Relaxed structures from a DFT study of interstitial O near the interface of monoclinic HfO2(001) on amorphous SiO2

They can include metastable forms and reference structures, such as a clean host or a free molecule. Learned potentials proposed many of the starting structures, and made any amorphous part.

A periodic cell (Hf50O179Si39, charge -2), relaxed in r2SCAN:
268
Lattice="11.4649 0 0 0.1224 11.5557 0 0 0 26.6217" pbc="T T T"
O 0.496 4.081 0.024
O 10.466 1.828 0.058
O 2.844 8.647 0.064
O 7.899 8.871 0.09
O 3.421 11.316 0.061
O 1.139 6.724 0.185
O 6.082 4.17 0.253
O 2.724 2.292 0.469
O 9.631 5.283 0.546
O 0.551 9.31 0.483
O 7.42 0.267 0.587
O 5.416 7.014 0.742
Hf 5.639 11.428 0.684
Hf 3.504 6.787 0.948
Hf 9.953 9.036 0.953
Hf 0.738 2.244 1.203
Hf 7.692 4.519 1.191
Hf 9.082 0.818 1.38
Hf 4.681 3.203 1.37
Hf 2.374 10.107 1.533
Hf 0.104 5.588 1.579
O 1.156 0.326 1.738
O 3.559 4.899 1.708
Hf 6.783 8.005 1.659
O 8.272 2.722 1.752
O 5.807 9.741 1.844
O 10.599 7.369 1.957
O 5.439 1.454 2.327
O 7.713 6.182 2.42
O 10.093 10.713 2.351
O 0.885 3.78 2.52
O 3.262 8.369 2.538
O 10.777 1.765 2.709
O 8.58 8.695 2.663
O 3.826 10.987 2.742
O 6.254 4.04 2.775
O 1.66 6.292 2.789
O 8.117 0.601 3.248
O 3.518 2.874 3.206
O 10.318 5.146 3.223
O 1.218 9.759 3.242
O 5.873 7.616 3.476
Hf 0.186 0.03 3.638
Hf 7.117 2.332 3.67
Hf 2.585 4.639 3.69
Hf 9.461 7.003 3.677
Hf 4.807 9.38 3.736
Hf 3.943 1.073 4.017
Hf 1.75 7.953 4.121
Hf 8.632 10.329 4.067
Hf 10.832 3.377 4.152
Hf 6.285 5.708 4.154
O 1.907 0.814 4.371
O 4.288 5.42 4.421
O 6.618 10.095 4.394
O 8.828 3.067 4.47
O 11.199 7.593 4.511
O 5.842 1.353 4.995
O 10.522 10.58 5.002
O 1.29 3.663 5.08
O 8.197 5.964 5.074
O 3.626 8.282 5.128
O 11.13 1.501 5.313
O 6.578 3.815 5.343
O 8.904 8.431 5.262
O 4.343 10.764 5.314
O 2.037 6.105 5.38
O 3.571 2.061 5.876
O 10.474 4.417 5.927
O 1.338 9 5.888
O 8.256 11.326 5.888
O 5.918 6.594 6.008
Hf 1.568 1.758 6.285
Hf 8.45 4.1 6.339
Hf 10.804 8.672 6.284
Hf 6.246 11.002 6.279
Hf 3.894 6.379 6.365
Hf 9.867 0.464 6.711
Hf 5.294 2.783 6.705
Hf 7.666 7.387 6.742
Hf 3.074 9.685 6.743
Hf 0.754 5.078 6.79
O 6.647 9.145 7.002
O 2.104 11.474 7.006
O 8.969 2.303 7.109
O 4.335 4.554 7.092
O 11.318 6.898 7.168
O 6.195 1.084 7.617
O 10.867 10.315 7.602
O 1.64 3.361 7.687
O 8.558 5.692 7.729
O 3.975 7.976 7.726
O 9.306 8.252 7.83
O 0.076 1.324 7.944
O 4.754 10.563 7.901
O 6.989 3.67 7.96
O 2.432 5.921 8.008
O 8.812 0.165 8.474
O 4.262 2.468 8.508
O 2.003 9.342 8.497
O 11.123 4.707 8.586
O 6.641 7.076 8.611
Hf 7.891 1.935 8.909
Hf 5.634 8.845 8.908
Hf 1.07 11.157 8.897
Hf 3.296 4.236 8.977
Hf 10.22 6.595 8.969
Hf 4.704 0.647 9.298
Hf 9.385 9.847 9.296
Hf 0.151 2.906 9.388
Hf 7.052 5.271 9.44
Hf 2.494 7.575 9.465
O 2.685 0.329 9.63
O 7.368 9.558 9.615
O 5.062 4.935 9.806
O 9.615 2.465 9.921
O 0.562 7.029 9.857
O 6.608 0.922 10.198
O 11.273 10.166 10.17
O 1.99 3.228 10.286
O 4.467 7.763 10.35
O 9.757 8.066 10.334
O 8.959 5.493 10.374
O 7.307 3.394 10.52
O 5.136 10.274 10.485
O 0.426 1.038 10.582
O 2.831 5.628 10.646
O 4.324 1.673 11.047
O 8.952 10.91 11.049
O 2.134 8.776 11.092
O 11.225 3.92 11.275
Hf 2.3 1.236 11.538
Hf 9.182 3.814 11.479
O 6.702 6.071 11.491
Hf 4.703 5.915 11.64
Hf 11.516 8.258 11.584
Hf 7.061 10.37 11.569
Hf 6.162 2.169 11.853
Hf 3.892 9.455 11.903
Hf 10.71 11.466 11.925
Hf 1.498 4.654 12.083
O 3.046 11.148 12.268
O 7.587 8.701 12.353
O 5.087 3.917 12.544
O 1.386 6.83 12.621
Hf 8.418 6.951 12.614
O 11.184 9.828 12.729
O 6.62 0.456 12.798
O 2.565 2.933 12.791
O 10.286 7.301 12.754
O 7.998 2.695 12.87
O 3.993 7.62 12.918
O 0.734 0.672 13.165
O 9.39 4.926 13.19
O 5.393 10.164 13.158
O 3.252 5.354 13.283
O 9.33 0.531 13.357
Si 4.001 3.151 13.542
O 4.823 1.704 13.599
Si 2.693 6.859 13.575
O 0.541 4.662 13.82
Si 5.364 0.056 14.015
Si 8.9 1.898 14.024
O 10.271 2.758 14.124
Si 10.511 4.357 14.262
O 1.751 9.824 14.275
O 8.064 6.828 14.549
Si 0.968 11.289 14.474
O 4.18 11.266 14.979
O 3.774 3.531 15.069
O 2.447 7.408 15.081
O 11.019 10.95 15.224
O 6.378 0.234 15.308
O 8.212 1.972 15.5
Si 1.854 8.839 15.57
O 9.255 8.936 15.62
O 1.717 0.45 15.665
O 10.283 4.707 15.824
Si 8.434 7.561 15.909
Si 10.581 9.694 16.127
Si 6.874 1.428 16.242
O 0.374 8.653 16.199
Si 3.172 11.222 16.185
O 5.853 2.693 16.449
Si 4.502 3.583 16.487
O 2.805 9.668 16.598
O 7.038 7.83 16.653
O 4.74 5.159 16.774
O 9.278 6.721 17.032
Si 10.343 5.53 17.192
O 3.563 0.409 17.535
O 0.357 6.137 17.473
O 3.438 3.055 17.584
O 10.28 10.248 17.608
O 7.142 0.849 17.743
O 4.707 7.696 17.697
Si 6.189 8.349 17.885
O 6.321 9.944 17.881
Si 4.325 6.143 17.983
Si 3.093 1.702 18.38
O 2.779 6.034 18.384
O 10.032 4.605 18.518
O 1.517 1.629 18.73
Si 7.013 11.137 18.722
Si 1.258 6.296 18.799
Si 10.046 10.633 19.134
O 5.227 5.633 19.23
O 6.713 7.814 19.344
O 8.449 10.756 19.394
O 10.705 0.447 19.478
O 1.125 7.759 19.461
O 3.961 1.746 19.739
Si 0.429 1.44 19.915
Si 10.809 4.372 19.936
O 0.725 5.224 19.896
O 5.937 11.382 19.902
Si 6.264 6.476 20.124
O 10.697 9.49 20.088
O 11.177 2.84 20.224
O 7.544 5.558 20.436
Si 0.69 8.905 20.483
O 1.853 10.053 20.453
Si 4.816 0.787 20.706
O 1.212 0.913 21.25
O 9.901 4.836 21.2
O 5.839 1.711 21.544
O 5.483 6.816 21.517
Si 2.233 11.155 21.597
O 3.827 11.502 21.576
Si 8.391 5.027 21.702
O 5.214 4.195 21.968
O 0.586 8.389 22.025
O 7.741 3.604 22.206
Si 6.235 3.008 22.392
Si 5.013 5.687 22.573
O 8.305 6.176 22.862
O 1.75 10.512 23.026
O 3.51 5.831 23.078
Si 0.739 9.262 23.382
O 6.024 2.507 23.924
O 5.952 5.784 23.891
O 10.764 9.786 23.88
Si 7.32 6.583 24.099
O 10.106 0.677 24.275
O 1.621 4.763 24.327
O 7.021 8.147 24.301
O 11.236 2.961 24.381
O 8.261 10.37 24.435
Si 3.15 5.199 24.541
O 3.496 1.417 24.558
O 1.289 8.337 24.58
O 10.588 5.448 24.746
Si 9.79 10.734 24.744
Si 4.748 2.441 24.892
O 4.037 3.882 24.89
Si 0.27 4.355 25.043
Si 11.069 1.582 25.165
Si 7.23 9.436 25.285
O 8.041 6.017 25.45
O 1.094 1.014 25.61
O 3.42 6.237 25.687
O 5.91 10.249 25.679
Si 9.63 6.2 25.805
Si 2.717 1.076 25.947
O 10.082 7.714 25.971
Si 1.345 8.207 26.184
O 5.16 1.841 26.356
O 9.952 10.748 26.357

A periodic cell (Hf50O179Si39), relaxed in r2SCAN:
268
Lattice="11.4649 0 0 0.1224 11.5557 0 0 0 26.6217" pbc="T T T"
O 0.526 4.077 0.046
O 10.488 1.832 0.099
O 2.874 8.639 0.086
O 7.932 8.84 0.118
O 3.444 11.316 0.087
O 1.166 6.726 0.194
O 6.142 4.162 0.298
O 2.772 2.289 0.509
O 9.637 5.291 0.531
O 0.582 9.303 0.507
O 7.445 0.25 0.624
Hf 5.67 11.403 0.696
O 5.454 7.008 0.756
Hf 3.542 6.777 0.943
Hf 9.991 9.011 0.975
Hf 0.775 2.228 1.217
Hf 7.751 4.488 1.237
Hf 9.12 0.781 1.399
Hf 4.72 3.191 1.385
Hf 2.401 10.093 1.546
Hf 0.128 5.579 1.578
O 3.6 4.893 1.74
Hf 6.82 7.983 1.681
O 1.182 0.306 1.769
O 8.303 2.683 1.804
O 5.854 9.724 1.892
O 10.625 7.348 2
O 5.47 1.442 2.364
O 10.127 10.683 2.397
O 0.91 3.768 2.537
O 7.745 6.158 2.464
O 3.288 8.349 2.563
O 10.809 1.742 2.737
O 8.612 8.663 2.729
O 6.291 4.017 2.819
O 1.673 6.272 2.813
O 3.857 10.962 2.772
O 3.547 2.853 3.234
O 10.329 5.112 3.235
O 8.14 0.552 3.286
O 1.247 9.732 3.274
O 5.89 7.577 3.501
Hf 7.143 2.289 3.684
Hf 2.615 4.617 3.692
Hf 9.492 6.964 3.715
Hf 4.834 9.344 3.747
Hf 0.33 11.552 3.652
Hf 3.972 1.049 4.025
Hf 1.768 7.926 4.127
Hf 8.666 10.295 4.1
Hf 10.858 3.346 4.152
Hf 6.319 5.682 4.174
O 1.934 0.786 4.395
O 8.854 3.029 4.505
O 4.319 5.398 4.461
O 6.653 10.023 4.46
O 11.224 7.556 4.561
O 5.868 1.305 5.034
O 10.547 10.542 5.046
O 1.309 3.627 5.092
O 8.223 5.919 5.121
O 3.646 8.239 5.159
O 11.146 1.457 5.338
O 6.601 3.772 5.38
O 2.057 6.068 5.405
O 8.948 8.378 5.386
O 4.37 10.715 5.351
O 3.596 2.022 5.905
O 1.363 8.949 5.931
O 8.278 11.287 5.935
O 10.497 4.363 5.967
O 5.957 6.579 6.061
Hf 1.592 1.722 6.279
Hf 8.478 4.042 6.35
Hf 6.279 10.943 6.303
Hf 3.924 6.352 6.368
Hf 10.849 8.605 6.351
Hf 9.901 0.405 6.713
Hf 5.328 2.725 6.706
Hf 3.106 9.643 6.746
Hf 0.775 5.048 6.783
Hf 7.699 7.336 6.801
O 2.119 11.425 7.027
O 8.966 2.223 7.139
O 4.359 4.51 7.101
O 6.718 9.115 7.112
O 11.298 6.832 7.229
O 10.876 10.265 7.645
O 6.22 1.027 7.662
O 1.648 3.333 7.694
O 8.577 5.636 7.778
O 4.005 7.942 7.771
O 4.778 10.502 7.942
O 0.093 1.279 7.953
O 7.012 3.613 7.989
O 2.447 5.906 8.021
O 9.351 8.181 8.059
O 8.831 0.073 8.541
O 4.296 2.413 8.533
O 2.01 9.291 8.519
O 11.16 4.687 8.641
O 6.679 7.032 8.698
Hf 7.897 1.862 8.914
Hf 3.352 4.196 8.936
Hf 1.08 11.099 8.882
Hf 5.665 8.798 8.963
Hf 10.222 6.491 9.076
Hf 4.698 0.575 9.293
Hf 0.155 2.86 9.361
Hf 7.094 5.19 9.44
Hf 2.497 7.544 9.446
Hf 9.372 9.828 9.375
O 2.694 0.266 9.636
O 7.386 9.53 9.749
O 5.101 4.905 9.819
O 9.637 2.438 9.876
O 0.526 7.087 9.897
O 11.256 10.109 10.206
O 6.586 0.813 10.269
O 2.02 3.176 10.264
O 8.965 5.359 10.424
O 4.429 7.726 10.402
O 7.32 3.274 10.531
O 0.454 0.973 10.557
O 2.852 5.567 10.586
O 5.117 10.188 10.554
O 9.695 7.877 10.775
O 4.303 1.595 11.06
O 2.109 8.774 11.127
O 8.968 10.913 11.18
O 11.264 3.849 11.315
Hf 2.32 1.156 11.543
O 6.717 6.112 11.535
Hf 9.198 3.598 11.594
Hf 7.032 10.455 11.63
Hf 4.697 5.924 11.654
Hf 0.136 8.186 11.721
Hf 6.101 2.177 11.816
Hf 1.588 4.556 11.882
Hf 10.767 11.487 11.858
Hf 3.854 9.345 11.968
O 2.98 11.047 12.282
O 5.047 3.882 12.435
Hf 8.395 7.026 12.379
O 7.482 8.734 12.398
O 1.453 6.706 12.472
O 11.057 9.781 12.715
O 9.634 1.623 12.797
O 2.517 2.874 12.79
O 7.195 0.659 12.899
O 7.622 3.068 13.038
O 3.877 7.481 12.969
O 9.459 4.87 13.112
O 5.412 10.534 13.121
O 0.695 0.689 13.163
O 3.287 5.185 13.231
O 10.512 7.063 13.255
Si 3.933 3.287 13.509
O 4.775 1.687 13.564
Si 8.248 1.696 13.651
Si 2.524 6.629 13.743
O 0.563 4.759 13.794
Si 10.564 5.606 14.027
Si 4.996 0.149 14.223
O 1.618 9.944 14.314
O 8.1 6.873 14.369
Si 0.819 11.375 14.518
O 1.315 5.683 14.705
O 10.764 11.055 15.047
O 3.848 3.478 15.078
O 2.499 7.614 15.075
O 3.846 11.233 15.056
O 8.195 1.694 15.274
O 6.096 0.307 15.392
O 9.01 9.078 15.494
O 10.325 5.28 15.588
Si 1.685 8.907 15.567
O 1.45 0.524 15.79
Si 8.249 7.654 15.761
O 0.131 8.694 15.974
Si 10.372 9.777 15.989
Si 6.872 1.435 16.232
Si 2.882 11.27 16.334
O 6.009 2.811 16.427
O 6.792 7.878 16.4
Si 4.607 3.644 16.478
O 4.766 5.241 16.686
O 2.474 9.739 16.732
O 9.048 6.908 16.99
Si 10.243 5.83 17.111
O 0.162 6.537 17.549
O 10.184 10.318 17.485
O 3.445 0.462 17.578
O 3.577 3.102 17.59
O 7.191 0.835 17.698
O 4.595 7.763 17.655
Si 6.115 8.348 17.776
Si 4.222 6.196 17.887
O 6.371 9.932 17.856
O 2.647 6.037 18.12
O 9.996 4.696 18.278
Si 3.11 1.81 18.42
O 1.532 1.824 18.733
Si 7.041 11.131 18.71
Si 1.215 6.378 18.758
Si 10.07 10.628 19.052
O 5.032 5.663 19.185
O 6.685 7.715 19.175
O 10.791 0.408 19.377
O 8.481 10.772 19.385
O 1.312 7.741 19.602
Si 10.726 4.402 19.731
O 0.68 5.189 19.72
O 3.997 1.806 19.753
O 5.931 11.41 19.849
Si 0.402 1.507 19.855
O 10.75 9.432 19.916
O 11.009 2.852 20.045
Si 6.167 6.439 20.027
O 7.411 5.47 20.328
O 1.833 10.14 20.45
Si 0.727 8.943 20.481
Si 4.833 0.811 20.703
O 9.827 4.907 20.982
O 1.186 1.011 21.207
O 5.455 6.811 21.449
O 5.881 1.697 21.546
O 3.687 0.008 21.561
Si 8.344 5.039 21.576
Si 2.205 11.249 21.587
O 5.23 4.183 21.968
O 0.551 8.491 22.034
O 7.764 3.616 22.166
Si 6.267 3.007 22.385
Si 5.029 5.691 22.539
O 8.293 6.215 22.715
O 1.717 10.614 23.023
O 3.537 5.815 23.085
Si 0.746 9.334 23.4
O 5.987 5.825 23.839
O 6.069 2.501 23.921
O 10.773 9.805 23.95
Si 7.373 6.604 24.008
O 10.118 0.693 24.326
O 7.084 8.164 24.275
O 11.241 2.974 24.407
O 1.693 4.698 24.355
Si 3.21 5.179 24.549
O 8.272 10.401 24.5
O 3.534 1.426 24.585
O 1.333 8.399 24.584
O 10.683 5.484 24.753
Si 9.801 10.756 24.801
Si 4.806 2.435 24.906
O 4.12 3.888 24.936
Si 0.321 4.354 25.058
Si 11.088 1.602 25.199
O 8.118 6.018 25.331
Si 7.261 9.414 25.306
O 1.123 1.054 25.66
O 3.45 6.233 25.694
O 5.93 10.202 25.725
Si 9.669 6.205 25.779
Si 2.756 1.085 25.971
O 10.126 7.716 26.001
Si 1.375 8.211 26.184
O 5.211 1.829 26.376
O 9.969 10.759 26.42

A periodic cell (Hf50O179Si39), relaxed in r2SCAN:
268
Lattice="11.4649 0 0 0.1224 11.5557 0 0 0 26.6217" pbc="T T T"
O 0.516 4.075 0.031
O 10.468 1.833 0.077
O 2.863 8.639 0.075
O 7.917 8.856 0.105
O 3.425 11.31 0.077
O 1.159 6.721 0.192
O 6.097 4.157 0.276
O 2.747 2.285 0.488
O 9.641 5.279 0.546
O 0.568 9.301 0.495
O 7.433 0.257 0.596
O 5.44 7.01 0.734
Hf 5.658 11.41 0.665
Hf 3.53 6.777 0.926
Hf 9.97 9.022 0.959
Hf 0.751 2.232 1.202
Hf 7.712 4.503 1.203
Hf 9.096 0.801 1.383
Hf 4.685 3.187 1.368
Hf 2.381 10.095 1.537
Hf 0.112 5.58 1.572
O 3.572 4.898 1.73
Hf 6.795 7.999 1.662
O 1.161 0.312 1.756
O 8.275 2.702 1.78
O 5.816 9.735 1.866
O 10.606 7.357 1.979
O 5.442 1.447 2.346
O 7.718 6.171 2.433
O 10.099 10.698 2.375
O 0.885 3.77 2.526
O 3.261 8.353 2.551
O 10.781 1.75 2.718
O 8.587 8.679 2.699
O 6.263 4.028 2.797
O 1.646 6.276 2.814
O 3.82 10.969 2.773
O 3.514 2.856 3.215
O 10.307 5.125 3.223
O 8.111 0.571 3.263
O 1.219 9.742 3.261
O 5.863 7.591 3.478
Hf 0.182 0.008 3.637
Hf 7.107 2.303 3.666
Hf 2.591 4.624 3.682
Hf 9.466 6.979 3.685
Hf 4.805 9.358 3.737
Hf 3.939 1.058 4.019
Hf 10.825 3.359 4.134
Hf 6.287 5.694 4.147
Hf 1.745 7.937 4.117
Hf 8.633 10.313 4.078
O 1.901 0.801 4.39
O 6.62 10.052 4.437
O 8.82 3.035 4.491
O 4.29 5.397 4.451
O 11.195 7.578 4.537
O 5.834 1.326 5.022
O 10.515 10.559 5.026
O 1.278 3.642 5.085
O 8.187 5.939 5.087
O 3.617 8.259 5.143
O 11.115 1.479 5.326
O 8.908 8.403 5.331
O 4.339 10.734 5.342
O 6.566 3.791 5.372
O 2.036 6.084 5.398
O 3.56 2.047 5.895
O 10.46 4.398 5.924
O 1.333 8.972 5.92
O 8.249 11.317 5.917
O 5.918 6.599 6.02
Hf 1.557 1.742 6.276
Hf 8.445 4.064 6.327
Hf 10.807 8.647 6.306
Hf 6.245 10.981 6.288
Hf 3.896 6.359 6.362
Hf 9.866 0.446 6.703
Hf 5.284 2.752 6.712
Hf 3.074 9.661 6.737
Hf 0.743 5.057 6.752
Hf 7.658 7.361 6.751
O 2.086 11.447 7.016
O 4.321 4.534 7.123
O 6.681 9.142 7.077
O 8.957 2.272 7.15
O 11.292 6.866 7.184
O 10.843 10.3 7.62
O 6.178 1.056 7.658
O 1.614 3.356 7.703
O 8.53 5.663 7.735
O 3.964 7.956 7.743
O 0.054 1.312 7.947
O 4.747 10.529 7.926
O 6.972 3.624 7.989
O 2.398 5.915 8.032
O 9.32 8.214 7.964
O 8.806 0.129 8.532
O 4.233 2.433 8.531
O 11.085 4.701 8.548
O 1.999 9.324 8.538
O 6.608 7.039 8.619
Hf 7.905 1.925 8.943
Hf 5.625 8.816 8.921
Hf 1.054 11.142 8.866
Hf 3.255 4.198 8.962
Hf 10.205 6.52 8.971
Hf 4.692 0.611 9.286
Hf 9.366 9.856 9.319
Hf 0.087 2.917 9.379
Hf 7.017 5.213 9.403
Hf 2.442 7.546 9.437
O 2.681 0.294 9.626
O 7.373 9.495 9.722
O 5.014 4.867 9.825
O 9.576 2.529 9.947
O 0.474 7.084 9.889
O 11.246 10.132 10.166
O 6.601 0.859 10.259
O 1.958 3.178 10.325
O 8.901 5.483 10.385
O 4.364 7.756 10.365
O 0.422 1.003 10.55
O 5.118 10.223 10.506
O 7.282 3.374 10.583
O 9.649 7.981 10.589
O 2.772 5.601 10.654
O 4.322 1.609 11.078
O 8.96 10.895 11.136
O 11.2 4.046 11.159
O 2.055 8.687 11.189
O 6.566 6.244 11.309
Hf 2.303 1.179 11.514
Hf 4.618 5.878 11.605
Hf 7.034 10.437 11.596
Hf 9.221 3.792 11.732
Hf 11.538 8.138 11.719
Hf 6.153 2.194 11.814
Hf 10.76 11.466 11.838
Hf 3.841 9.387 11.89
Hf 8.351 7.088 11.961
Hf 1.482 4.503 12.073
O 2.982 11.058 12.245
O 7.443 8.743 12.441
O 5.025 3.867 12.518
O 1.29 6.673 12.712
O 11.012 9.738 12.689
O 9.678 1.501 12.829
O 2.566 2.83 12.833
O 7.195 0.594 12.889
O 8.482 5.313 13.015
O 10.271 6.967 12.971
O 3.906 7.595 12.981
O 0.742 0.6 13.129
O 7.686 2.967 13.077
O 5.41 10.466 13.076
O 3.193 5.283 13.334
O 10.415 4.334 13.488
O 4.819 1.588 13.599
Si 4 3.087 13.553
Si 2.63 6.782 13.635
Si 8.295 1.579 13.651
O 0.348 4.052 13.697
Si 9.71 5.827 14.128
Si 5.041 0.029 14.225
O 1.601 9.79 14.288
Si 0.861 11.274 14.469
O 8.576 6.921 14.762
O 10.797 11.03 15.013
O 3.892 11.071 15.036
O 3.856 3.426 15.085
O 2.269 7.368 15.102
O 8.224 1.569 15.277
O 6.128 0.181 15.401
O 10.403 5.454 15.618
Si 1.619 8.782 15.573
O 1.512 0.378 15.754
O 8.975 9.273 15.92
O 11.539 8.697 16.049
Si 8.475 7.736 16.134
Si 10.438 9.909 16.131
Si 6.9 1.326 16.227
Si 2.925 11.11 16.312
O 6.018 2.692 16.4
Si 4.62 3.528 16.491
O 6.944 7.721 16.598
O 4.8 5.114 16.736
O 2.512 9.571 16.687
Si 10.447 5.869 17.184
O 9.332 7.043 17.334
O 0.451 6.451 17.538
O 3.474 0.297 17.565
O 3.585 2.941 17.575
O 10.523 10.617 17.565
O 7.219 0.765 17.708
O 4.671 7.66 17.691
Si 6.16 8.297 17.875
O 6.377 9.887 17.86
Si 4.358 6.082 17.96
O 2.821 5.904 18.347
Si 3.147 1.642 18.416
O 10.187 4.725 18.351
Si 7.103 11.057 18.717
O 1.578 1.633 18.777
Si 1.381 6.384 18.852
Si 10.185 10.686 19.134
O 5.271 5.574 19.189
O 6.708 7.773 19.319
O 8.567 10.677 19.323
O 1.483 7.819 19.57
O 10.77 0.462 19.704
O 4.074 1.659 19.721
Si 10.854 4.452 19.835
O 0.749 5.33 19.899
O 10.862 9.425 19.898
O 6.047 11.318 19.912
Si 0.503 1.505 19.989
O 11.233 2.921 20.123
Si 6.273 6.433 20.107
O 7.549 5.522 20.418
Si 0.845 8.973 20.477
O 1.916 10.202 20.485
Si 4.934 0.742 20.725
O 9.911 4.864 21.089
O 1.338 1.057 21.327
O 5.972 1.689 21.512
O 5.475 6.775 21.483
O 3.93 11.529 21.639
Si 8.429 5.026 21.673
Si 2.315 11.259 21.664
O 5.258 4.152 21.959
O 0.642 8.496 22.018
O 7.802 3.608 22.223
Si 6.303 2.987 22.39
Si 5.041 5.646 22.556
O 8.349 6.183 22.828
O 3.541 5.783 23.071
O 1.799 10.591 23.073
Si 0.79 9.326 23.399
O 6.048 2.468 23.912
O 5.994 5.767 23.861
O 10.808 9.817 23.91
Si 7.359 6.571 24.068
O 10.1 0.689 24.301
O 1.658 4.724 24.336
O 7.051 8.131 24.295
O 11.233 2.967 24.39
Si 3.185 5.168 24.536
O 8.286 10.355 24.455
O 3.509 1.405 24.568
O 1.325 8.366 24.582
O 10.635 5.464 24.752
Si 9.808 10.74 24.766
Si 4.777 2.417 24.887
O 4.082 3.864 24.91
Si 0.296 4.351 25.046
Si 11.069 1.595 25.179
Si 7.254 9.41 25.286
O 8.073 6.003 25.422
O 1.099 1.04 25.644
O 3.441 6.218 25.68
O 5.931 10.219 25.688
Si 9.651 6.195 25.8
Si 2.73 1.073 25.957
O 10.103 7.71 25.988
Si 1.364 8.204 26.182
O 5.182 1.821 26.359
O 9.964 10.751 26.386
